Calculations on Be-Hf co-doped wurtzite GaN with 16.7% Be and 16.7% Hf on the cation sites (zero stress, single Ga₃₂Be₈Hf₈N₄₈ SQS, lowest-energy unconstrained switching path found, 48 f.u. reversed) with LDA (remark: not checked against measurements) yield a polarisation switching barrier of 74.7 meV per formula unit.
Calculations on oxygen-deficient ferroelectric o-phase ZrO₂ (Pca2_1), uncompensated, O-site vacancy fraction 1.56% ((001) film at 0% biaxial strain, Zr32O63 cell, lowest unconstrained path found for polarization reversal in 32 formula units) with r²SCAN+rVV10 (remark: not checked against measurements; a path that begins at a vacancy wasn't tried) yield a polarisation switching barrier of 33.8 meV per formula unit.
Calculations on Sc-substituted polar orthorhombic Hf₀.₅Zr₀.₅O₂ with Sc on 12.5% of cation sites and 3.12% of the O sites vacant to compensate it (film orientation (001), biaxial strain -2%, one Hf₁₄Zr₁₄Sc₄O₆₂ SQS, switching path: uniform, polar ↔ spacer layer swap) with HSE06 on r²SCAN+rVV10 geometries (remark: not checked against measurements; the polar phase is strongly distorted) yield a polarisation switching barrier of 41.7 meV per formula unit.
Calculations on orthorhombic Pca21 ZrO₂ in which Al atoms clustered next to one another take 12.5% of the metal sites and 3.12% of the O atoms are removed to balance the charge (zero stress, Zr₂₈Al₄O₆₂ supercell, homogeneous switching via Pbcm with O atoms crossing the cation planes) with r²SCAN+rVV10 (remark: not checked against measurements) yield a polarisation switching barrier of 132.3 meV per formula unit, an energy difference between the reversed and initial states at fixed dopant positions of 5.7 meV per formula unit and a spontaneous polarization Ps (half the switched charge along c) of 82.1 μC/cm2.
Calculations on polar orthorhombic (Pca21) ZrO2 with Ge on 3.12% of the cation sites and Sn on 3.12% of the cation sites (stress-free, one quasi-random Zr30GeSnO64 cell, uniform polarization reversal with the polar and spacer layers swapping roles) with r²SCAN+rVV10 (remark: not checked against measurements; the band's highest image may be no saddle) yield a polarisation switching barrier of 24.9 meV per formula unit.
Calculations on polar orthorhombic (Pca21) Hf₀.₅Zr₀.₅O₂ with C on 1.56% of the anion sites and compensating vacancies on 1.56% of the O sites (0 GPa, one Hf₁₆Zr₁₆CO₆₂ quasirandom supercell, spatially uniform +P to −P switching, tetragonal pathway) with PBEsol (remark: not checked against measurements) yield a polarisation switching barrier of 32.9 meV per formula unit, an energy difference between the reversed and initial states at fixed dopant positions of -0.8 meV per formula unit and a spontaneous polarization Ps (half the switched charge along c) of 47.6 μC/cm2.
With r2SCAN, we obtain for polar orthorhombic ZrO₂ with Sn substituting for 6.25% of the cations (film orientation (001), biaxial strain +2%, one Zr₃₀Sn₂O₆₄ SQS, switching path: uniform, polar ↔ spacer layer swap) (remark: not checked against measurements) a polarisation switching barrier of 7.0 meV per formula unit, an energy difference between the reversed and initial states at fixed dopant positions of 0.0 meV per formula unit and a spontaneous polarization Ps (half the switched charge along c) of 37.6 μC/cm2.
With r2SCAN, we obtain for Zn-Sn co-doped wurtzite AlN with 4.17% Zn and 4.17% Sn on the cation sites (zero stress, single Al₄₄Zn₂Sn₂N₄₈ SQS, lowest-energy unconstrained switching path found, 48 f.u. reversed) (remark: not checked against measurements) a polarisation switching barrier of 87.3 meV per formula unit.
Calculations on Hf₀.₅Zr₀.₅O₂ in the polar orthorhombic Pca2_1 structure with N substituted on 1.56% and F on 1.56% of the anion sites (stress-free, one Hf₁₆Zr₁₆O₆₂NF SQS, homogeneous ferroelectric reversal, oxygen shifting across the cation planes via the Pbcm phase) with LDA (remark: not checked against measurements) yield a polarisation switching barrier of 145.4 meV per formula unit, an energy difference between the reversed and initial states at fixed dopant positions of 2.4 meV per formula unit and a spontaneous polarization Ps (half the switched charge along c) of 66.2 μC/cm2.
Calculations on polar orthorhombic (Pca21) HfO2 with In on 6.25% of the cation sites and compensating vacancies on 1.56% of the O sites ((111) film at 0% biaxial strain, one quasi-random Hf30In2O63 cell, uniform polarization reversal through the tetragonal structure) with HSE06 on r²SCAN+rVV10 geometries (remark: not checked against measurements) yield a polarisation switching barrier of 63.3 meV per formula unit.
With r²SCAN+rVV10, we obtain for Tm-substituted polar orthorhombic HfO₂ with Tm on 6.25% of cation sites and 1.56% of the O sites vacant to compensate it (stress-free, one SQS (Hf₃₀Tm₂O₆₃), homogeneous switching, polar layers become spacers and spacers become polar) (remark: not checked against measurements; another path to the same state is lower) a polarisation switching barrier of 98.7 meV per formula unit.
With LDA, we obtain for Mg-Ta co-doped wurtzite GaN with 4.17% Mg and 2.08% Ta on the cation sites (zero stress, one Ga₄₅Mg₂TaN₄₈ SQS supercell, coherent switching path through the planar layered-hexagonal structure) (remark: not checked against measurements) a polarisation switching barrier of 427.0 meV per formula unit, an energy difference between the reversed and initial states at fixed dopant positions of 0.5 meV per formula unit and a spontaneous polarization Ps (half the switched charge along c) of 134.8 μC/cm2.
Calculations on polar orthorhombic (Pca21) ZrO2 with Sc on 12.5% of the cation sites and compensating vacancies on 3.12% of the O sites ((001) film at +2% biaxial strain, one quasi-random Zr28Sc4O62 cell, uniform polarization reversal with oxygen crossing the cation planes, through Pbcm) with PBEsol (remark: not checked against measurements; the polar phase is strongly distorted) yield a polarisation switching barrier of 167.2 meV per formula unit, an energy difference between the reversed and initial states at fixed dopant positions of 10.7 meV per formula unit and a spontaneous polarization Ps (half the switched charge along c) of 79.1 μC/cm2.
With HSE06 on r²SCAN+rVV10 geometries, we obtain for wurtzite AlN with Ca on 8.33% of the cation sites and Zr on 8.33% of the cation sites ((0001) film at -2% biaxial strain, one quasi-random Al40Ca4Zr4N48 cell, uniform polarization reversal through the layered hexagonal structure) (remark: not checked against measurements) a polarisation switching barrier of 500.2 meV per formula unit.
Calculations on Mg-Ti co-doped wurtzite AlN with 16.7% Mg and 16.7% Ti on the cation sites (uniform switching path through layered-hexagonal, (0001) film, ε_biax = +1%, one quasirandom Al₃₂Mg₈Ti₈N₄₈ cell) with r²SCAN+rVV10 (remark: not checked against measurements) yield a polarisation switching barrier of 185.3 meV per formula unit, an energy difference between the reversed and initial states at fixed dopant positions of -1.5 meV per formula unit and a spontaneous polarization Ps (half the switched charge along c) of 118.8 μC/cm2.
With PBEsol, we obtain for Mg-substituted polar orthorhombic Hf₀.₅Zr₀.₅O₂ with Mg on 6.25% of cation sites and 3.12% of the O sites vacant to compensate it (+2% biaxially strained (111) film, disorder represented by a single Hf₁₅Zr₁₅Mg₂O₆₂ SQS, concerted polarization flip along the tetragonal pathway) (remark: not checked against measurements; the tetragonal structure is distorted) a polarisation switching barrier of 18.3 meV per formula unit, an energy difference between the reversed and initial states at fixed dopant positions of -3.8 meV per formula unit and a spontaneous polarization Ps (half the switched charge along c) of 42.1 μC/cm2.